## cubic Cs2TaBr6 (Fm-3m, cubic)
hybrid DFT (HSE06) results
remark: doubtful: the cells may be in different spin or electronic states, so their differences needn't come from the stated change
near-Fermi-level density of states (DOS, window half-width ≈ 0.2 eV): 1.064 states/eV per atom